First-principles data

[harmonic phonons (r2SCAN+U, with PBEsol+U's Born charges)] SrAc2MoO6 (P21/c), element: Sr: root-mean-square displacement of Sr along one axis at 0 K by r2SCAN+U = 0.0375 Å, root-mean-square displacement of Sr along one axis at 298 K by r2SCAN+U = 0.079 Å